Simulation summary

MgGeN₂ (R3̄m) by PBEsol → εs 21.9
ZnTe (F-43m), +0.8% uniaxial strain along [001] by PBE (remark: doubtful) → εs 12.1 [observed: unstrained ZnTe (zincblende, F-43m): static permittivity = 10.1 (single crystal)]
ScAlP₂ (P3m1), P = 1 GPa by PBE → εs 12.5
ordered Si₀.₂₅Ge₀.₇₅C (P4̄3m), +2% uniaxial strain parallel to [001] by PBEsol → εs 11.0
Cs₂PtCl₆ (Fm3̄m), +1.5% uniaxial strain parallel to [001] by r²SCAN → εs 5.0
wurtzite CdS (P63mc), -1% uniaxial strain along [11-20] by PBEsol (remark: doubtful) → εs 9.6 [observed: unstrained CdS (P63mc): static permittivity = 8.9 (300 K)]
K2CaC2O6 (R-3m), -2% biaxial strain in the (10-10) plane by PBEsol → εs 6.8
Al₅GaN₆ (P31m), -4.5% uniaxial strain parallel to [0001] by PBEsol → εs 8.9
Al₃As₂Sb (I4̄m2) by PBE+D3 (remark: doubtful) → εs 12.4
CuScO₂ (P6₃/mmc), fixed CuGaO₂ cell by PBE → εs 12.2
CaZrO₃ (P3m1), -1% (0001) biaxial strain by LDA → εs 17.0 [observed: unstrained CaZrO3 (Pnma): static permittivity = 28 (ceramic, 293 K, at 5 GHz)]
BaCdC2O6 (R-3m) by PBEsol → εs 13.2
NaBiZr₂O₆ (R3), +2% (101̄0) biaxial strain, out-of-plane dimension fixed by PBEsol → εs 38.1
KClF4 (I4/mcm) by PBEsol → εs 6.6
CsH2PO4 (P21) by PBEsol → εs 7.6 [observed: CsH2PO4 (P21/m): static permittivity = 6.15 (285 K, at 9.5 GHz)]
SrCdO₂ (R3̄m), fixed SrCaO₂ cell by LDA → εs 19.1